Simulation summary

We ran DFT-PBE on boron substituting for nitrogen (B_{N}) (next to 6 W) in tungsten molybdenum nitride (W3MoN4) in Cm, no. 8 (1 out of 12) and found that its substitution energy E_sub is -1.5 eV.